Calculated properties

Formula & Space group & Functional & Shear modulus G [GPa] & Young's modulus (Y) [GPa] \\
\hline
RhSmS$_3$ & Pnma, no. 62 & DFT (r2SCAN) & 49 & 126 \\
Al$_4$GaCuW$_2$ & Pmm2, no. 25 & DFT (r2SCAN) & 113 & 278 \\
Ga$_3$Ir$_2$Ru$_2$Hf & R3m, no. 160 & r2SCAN+rVV10 & 106 & 278 \\
Ge$_7$Te$_8$ & Fm-3m, no. 225 & DFT (r2SCAN) & 27 & 68 \\
C14 CdCu$_2$ & - & DFT (r2SCAN) & 32.7 & 89.9 \\
Ca2BeSi2O7 & P-421m & DFT (r2SCAN) & 67 & 168 \\
MoWS$_4$ & Pmma, no. 51 & r2SCAN+D4 & 39 & 96 \\
AlNb$_6$Ti & R-3m, no. 166 & DFT (PBEsol) & 48 & 131 \\
In2Ga3O6N & P3m1 & DFT (r2SCAN) & 87 & 226 \\
Rh$_2$Fe$_3$TeSe$_{12}$ & P2/m, no. 10 & DFT (r2SCAN) & 57 & 139 \\
Ga2Al3SI9 & P-1 & DFT (r2SCAN) & 3 & 8 \\
CdMg$_{23}$Sr$_6$ & Fm-3m, no. 225 & DFT (r2SCAN) & 19 & 47 \\
Ti$_5$Cr$_4$GeO$_{18}$ & P1, no. 1 & r2SCAN+U & 105 & 270 \\
HfSi & Cmcm, no. 63 & DFT (r2SCAN) & 102 & 254 \\
Cu$_3$RbO$_2$ & P-3m1, no. 164 & r2SCAN+U & 10 & 25 \\
Na2LiTaNb2O6 & P63/mmc & DFT (r2SCAN) & 113 & 277 \\